DFT results

HISS run on diamond cubic Si (space group #227), Zn_Si-Bi_Si, net spin 1 μB at charge 0 and 0 μB at charge -1 (remark: such values missed their lab check) finished: 0 K emission peak width (FWHM) for capture of a CBM electron by the 0 charge state = 0.17 eV
HSE06 run on baddeleyite-type HfO2, Va_Hf center, net spin 1 μB at charge -1 and 0 μB at charge -2, in a metastable form at charge -1 (remark: one charge is never the lowest (negative U); such values missed their lab check) finished: 0 K emission peak width (FWHM) for capture of a CBM electron by the -1 charge state = 0.53 eV
ωB97X-D3(BJ) run on gas-phase abstraction Ir(acac)(CO)2 + Cl → Ir(CH3C(O)CHC(CH2)O)(CO)2 + HCl, acac: acetylacetonate finished: reaction entropy ΔS_r (298 K, 1 bar) = 23.9 J/(mol K), zero-point energy correction to the reaction enthalpy = -16.8 kJ mol⁻¹
rev-vdW-DF2 on r²SCAN+rVV10 geometries run on amorphous hydrogenated silicon nitride (SiN:H) with 20 atomic percent hydrogen (simulation cell Si44N62H26), reaction Si-N + H2 → Si-H + H-N of one molecule with one Si-N bond, at one 1.71 Å bond picked as typical, with the attacked Si bonded to 4 N, and the leaving N to 3 Si at angles of 117° and 126° to the bond (remark: barely checked against measurements; the glass is a bond-switching model; probably about 0.2 eV too low, to judge by coupled cluster on molecules; the attacked bond doesn't fully break) finished: E_TS (vs. free gas + empty glass) = 2.61 eV, barrier to reaction from the molecule's energetically most favourable state beside the bond = 2.48 eV
r2SCAN run on amorphous In-Ga oxide (In:Ga = 1:2), In atom (neighbours O at 1.99, 2.04 and 2.10 Å; nearest metal Ga at 2.82 Å; 2.17 Å from the defect) with the most spin in its sphere at an O vacancy (charge +1; the missing O was bonded to 1 In and 2 Ga; nearest metals Ga at 1.5 Å, Ga at 2.1 Å, In at 2.2 Å, Ga at 3.4 Å and Ga at 3.4 Å) (remark: not checked against measurements; a learned potential made the glass; this method's Ga and In couplings were 30 to 70% too small in two measured radicals; the isotropic part lacks core polarization; this form is never the stable one in HSE06) finished: isotropic part of the ¹¹⁵In hyperfine tensor = 1585 MHz, ¹¹⁵In hyperfine coupling tensor principal component (smallest in magnitude) = 1489 MHz, A_mid(¹¹⁵In) (hyperfine principal value of intermediate magnitude) = 1492 MHz, A_max(¹¹⁵In) (hyperfine principal value of largest magnitude) = 1774 MHz
PBE0-D3(BJ) on r²SCAN+rVV10 geometries run on fluorosilicate glass (SiOF) with 7% F (modelled as Si36F8O68), one NH3 molecule, at one cell's lowest site, centred 2.38 Å from the nearest atom of the undisturbed glass, closest contact N to Si 1.99 Å (remark: not checked against measurements; the glass is a bond-switching model) finished: incorporation energy relative to the isolated gas species (negative if bound) = -0.64 eV
binary-encounter-Bethe (BEB) theory on Hartree-Fock orbitals with an ωB97M-V threshold run on gaseous SiCpH2, name: (cyclopentadienyl)dihydridosilicon (remark: not checked against measurements) finished: k_ion (Maxwellian electrons, k_BT = 2 eV) = 7.7e-16 m³/s, k_ion (Maxwellian electrons, k_BT = 3 eV) = 4.6e-15 m³/s, k_ion (Maxwellian electrons, k_BT = 5 eV) = 2.5e-14 m³/s, k_ion (Maxwellian electrons, k_BT = 10 eV) = 1.1e-13 m³/s
rev-vdW-DF2 run on I atom transfer from adsorbed SiClI to the Si-terminated Mo3Si(110) surface, leaving SiCl* (remark: this method missed its lab check) finished: E_TS − E_IS, with the adsorbed reactant as initial state = 0.15 eV
r2SCAN run on InGaZnO4 in a low-density amorphous state at 5.24 g/cm³, O atom (bonded to 1 In, 1 Ga and 1 Zn; 3.27 Å from the defect) at interstitial H (charge +1; as a hydroxyl; nearest metals Ga at 2.4 Å, Zn at 2.7 Å, Zn at 2.9 Å, Zn at 2.9 Å and Ga at 3.1 Å) (remark: not checked against measurements; a learned potential made the glass; without the cell's charged background, about 0.2 eV higher per unit of positive charge; with the core hole its sign may differ) finished: O 1s BE shift (initial state only) vs. mean O BE of the defect-free film = -0.25 eV, ΔE_B(O 1s, initial state) with respect to the same site in the defect-free cell = 0.07 eV
r²SCAN+rVV10 run on a-SiO2 surface at a coverage of 4.1 OH/nm², band of the bend of CH bonded to two C (the 3rd highest in wavenumber of 6 such; 2 modes per cell) at the reacting site after the step O-H* + SiPh(OMe)3 → O-SiPh(OMe)2* + MeOH, 1.5 nm² cell (remark: not checked against measurements; one small patch, and a learned potential made the glass; the product may have lower forms) finished: out-of-plane IR intensity per cell = 0.9 km/mol
r²SCAN+rVV10 run on bare tungsten(110), HfCl4 adsorbed on a full inhibitor layer of 1,2-ethanedithiol (bound by ethanedithiol → C2H4* + 2 S* + H2; 2.0 per nm²), 1.48 nm² cell (remark: not checked against measurements; the inhibitors move aside, over an unknown barrier) finished: adsorption energy of the intact molecule, negative when bound = -1.15 eV
HSE06 on r²SCAN+rVV10 geometries run on free-standing ZrO2 slab (parent phase: polar orthorhombic Pca21, orientation: (001), cation layers: 6), polar axis c, at +3% biaxial strain, with 1 × (OH⁻ added on the positive face and H⁺ added on the negative face) per 28 Å² cell (remark: not checked against measurements; sensitive to the arrangement of H) finished: difference in vacuum energy level, positively poled face minus negatively poled face = 0.54 eV